Calculated properties

Calculations on the (001) surface of tetragonal Y-Cu compound YCu4 [I4/mmm] (film 6.7 angstroms in thickness) with BEEF-vdW yield a density of states N(E) averaged over approximately EF ± 0.2 eV of 0.441 states/eV per atom.